Calculated properties

The etch step (*O)3SiBr + HF(g) → (*O)3SiF + HBr(g) (HF replacing Br) on hydroxylated α-cristobalite SiO2(101) (4.9 OH/nm², single silanols) (1.63 nm² cell) was studied in transition-state theory on rev-vdW-DF2//r2SCAN+rVV10 (remark: r2SCAN+rVV10 missed its lab check on barriers), where its log10 of the rate of crossing the barrier in s⁻¹ (from the gas at 1 Torr, per free site, 25 °C) equals -14.6, its log10 of the rate of crossing the barrier in s⁻¹ (from the gas at 1 Torr, per free site, 250 °C) equals -7.3, its log10 of the rate of crossing the barrier in s⁻¹ (from the gas at 1 Torr, per free site, 600 °C) equals -3.3, its log10 of the rate constant of crossing the barrier in s⁻¹ (from the adsorbed state, 25 °C) equals -12.4, its log10 of the rate constant of crossing the barrier in s⁻¹ (from the adsorbed state, 250 °C) equals -1.8 and its log10 of the rate constant of crossing the barrier in s⁻¹ (from the adsorbed state, 600 °C) equals 3.9.
Within transition-state theory on rev-vdW-DF2//r2SCAN+rVV10, the reaction Si-H* + WF6 → Si-WF5* + HF (ligand exchange on a hydrogen-ended surface) on Si0.5Ge0.5(100)(2×1)-H with all dimer atoms singly H-terminated (1.22 nm² cell) (remark: not checked against measurements; a higher saddle may lie on the way; one random arrangement of the alloy) is found to have a log10 of the rate of crossing the barrier in s⁻¹ (from the gas at 1 Torr, per free site, 100 °C) of -18.0, a log10 of the rate of crossing the barrier in s⁻¹ (from the gas at 1 Torr, per free site, 200 °C) of -13.9, a log10 of the rate of crossing the barrier in s⁻¹ (from the gas at 1 Torr, per free site, 300 °C) of -11.1, a log10 of the rate of crossing the barrier in s⁻¹ (from the gas at 1 Torr, per free site, 400 °C) of -9.2, a log10 of the rate constant of crossing the barrier in s⁻¹ (from the adsorbed state, 100 °C) of -10.7 and a log10 of the rate constant of crossing the barrier in s⁻¹ (from the adsorbed state, 200 °C) of -5.9.
Within transition-state theory on rev-vdW-DF2//r2SCAN+rVV10, the etch step (*Si)2(*SiH)CH + HCl(g) → (*Si)2CH2 + *SiHCl (HCl breaking the C-Si dimer bond; C in place of the reacting Si atom) on Si(100)-(2×1):H with one H per dimer atom (1.18 nm² cell) (remark: r2SCAN+rVV10 missed its lab check on barriers) is found to have a log10 of the rate of crossing the barrier in s⁻¹ (from the gas at 1 Torr, per free site, 25 °C) of -19.1, a log10 of the rate of crossing the barrier in s⁻¹ (from the gas at 1 Torr, per free site, 250 °C) of -9.6, a log10 of the rate of crossing the barrier in s⁻¹ (from the gas at 1 Torr, per free site, 600 °C) of -4.3, a log10 of the rate constant of crossing the barrier in s⁻¹ (from the adsorbed state, 25 °C) of -13.7 and a log10 of the rate constant of crossing the barrier in s⁻¹ (from the adsorbed state, 250 °C) of -2.6.
The reaction SiH3CH3(g) → SiH3* + CH3* (dissociative adsorption) at two bonded surface atoms (bare Ge and bare Ge) on otherwise H-covered Ge(110) (1.36 nm² cell) was studied in transition-state theory on HSE06-D3(BJ)//r2SCAN+rVV10 with a CCSD(T) cluster correction (remark: r2SCAN+rVV10 missed its lab check on barriers), where its log10 of the rate of crossing the barrier in s⁻¹ (from the gas at 1 Torr, per free site, 300 °C) equals -10.6, its log10 of the rate of crossing the barrier in s⁻¹ (from the gas at 1 Torr, per free site, 400 °C) equals -8.8, its log10 of the rate of crossing the barrier in s⁻¹ (from the gas at 1 Torr, per free site, 500 °C) equals -7.5, its log10 of the rate constant of crossing the barrier in s⁻¹ (from the adsorbed state, 300 °C) equals -3.6, its log10 of the rate constant of crossing the barrier in s⁻¹ (from the adsorbed state, 400 °C) equals -1.4 and its log10 of the rate constant of crossing the barrier in s⁻¹ (from the adsorbed state, 500 °C) equals 0.3.